r2SCAN+U+rVV10 predicts that Fe₂OCl₄ (space group C2/m) has a volume of 21 A^3/atom.
DFT (r2SCAN) gives BeMn₇Zr₄ (space group P-3m1) a volume of 16 A^3/atom.
DFT (r2SCAN) gives Ca₃Sr₂O₅ (space group R-3m) a volume of 15 A^3/atom.
r2SCANh predicts that W₂Mg₃H₁₈ (space group P-3) has a volume of 8 A^3/atom.